DFT results

B2GP-PLYP-D3(BJ)//ωB97X-D3(BJ) predicts that the dissociative attachment process e + CHF₂CHF₂ → H + CHF₂CF₂⁻ in the gas phase (parent molecule: 1,1,2,2-tetrafluoroethane) (remark: not checked against measurements) has a thermochemical onset at 0 K of 2.78 eV.

r2SCAN-D4//ωB97X-D3(BJ) gives electron ionization of gaseous H₂NCH₂CH₂NH₂ with neutral loss of NH₂CH₂CH₂ to leave NH₂⁺ and 2 free electrons (parent molecule: ethylenediamine) a thermochemical onset at 0 K of 14.38 eV.